{"formula": "MoN", "sg": "P63/mmc", "case": "neutral B interstitial, 32-atom cell, Mo-rich", "xc": "rSCAN", "remark": "doubtful: it includes the strain energy of another functional's geometry", "ΔEf [eV]": 4.83}
{"formula": "SiGe3O8", "sg": "C2", "xc": "PBEsol", "density ρ [g/cm³]": 3.516, "avg. NN distance rNN [Å]": 1.700, "unit-cell edge length a [Å]": 7.063, "unit-cell edge length b [Å]": 7.056, "length of lattice vector c [Å]": 7.087, "β (conventional cell) [deg]": 90.03}